Calculated properties

When CrP4O11 (P21/c) is calculated with r²SCAN+U shifted to the HSE06 gap, the direct-transition absorption onset at α = 1 × 10⁴ cm⁻¹ is 4.01 eV, the calculated onset–gap separation (E_onset − E_gap) is 0.03 eV, the direct-transition absorption onset at α = 10 × 10⁴ cm⁻¹ is 8.65 eV, the direct-transition absorption coefficient α(589 nm) is 0.00 per μm and the theoretical maximum power conversion efficiency of a 0.5 μm thick solar cell from direct absorption is 0.0 %.